{"compound": "Cd5S2SeTe2", "space_group": "Cm", "method": "DFT-PBEsol", "arithmetic mean of the Voigt and Reuss shear moduli [GPa]": 15.54, "isotropic Young's modulus in the Voigt–Reuss–Hill (VRH) scheme [GPa]": 42.24, "Poisson's ratio ν_H in the Hill approximation": 0.359, "aggregate compressional wave velocity V_P [km/s]": 3.578, "polycrystalline transverse sound velocity [km/s]": 1.677}